DFT results

ScIrSb (Pnma); r2SCAN meta-GGA; formation energy from the elements: -0.89 eV per atom
monoclinic ordered Na₁.₅Li₀.₅BeF₄ (P2₁/c); r2SCAN meta-GGA; formation energy from the elements: -3.27 eV per atom
SrMg2Sb2 (P-3m1); r²SCAN+rVV10; formation energy from the elements: -0.93 eV per atom
monoclinic NaSbTe₂ (C2/c); r2SCAN meta-GGA; formation energy from the elements: -0.54 eV per atom
orthorhombic LuIrP (Pnma); r2SCAN meta-GGA; formation energy from the elements: -1.24 eV per atom
SiH (Pnma); r²SCAN+D4; formation energy from the elements: 0.04 eV per atom
tetragonal CaPb (P4/mmm); r2SCAN meta-GGA; formation energy from the elements: -0.66 eV per atom; vs measured: formation enthalpy -119.7 kJ/mol
orthorhombic CsAgZnS₂ (Cmme); r²SCAN+rVV10; formation energy from the elements: -0.93 eV per atom
orthorhombic ThRu₂SiC (Cmcm); r2SCAN meta-GGA; formation energy from the elements: -0.68 eV per atom
monoclinic La₄N₂Se₃ (C2/c); r²SCAN+rVV10; formation energy from the elements: -2.16 eV per atom
rhombohedral La₂H₃ (R3̄m); r²SCAN+rVV10; formation energy from the elements: -0.54 eV per atom
cubic YMg₂Cd (F4̄3m); GGA-PBEsol; formation energy from the elements: -0.23 eV per atom
cubic lead bromide (PbBr₂) (Fm3̄m); r2SCAN meta-GGA; formation energy from the elements: -1.03 eV per atom; vs measured: PbBr2 (Pnma): formation enthalpy -277.4 kJ/mol, or -0.9584 eV/atom (298 K)
trigonal GaSnSbO₆ (P312); HSE06 hybrid DFT; formation energy from the elements: -1.50 eV per atom
orthorhombic Ta₃CAs (Cmcm); r2SCAN meta-GGA; formation energy from the elements: -0.56 eV per atom
rhombohedral Li₂PtSi₂ (R3̄m); r2SCAN meta-GGA; formation energy from the elements: -0.54 eV per atom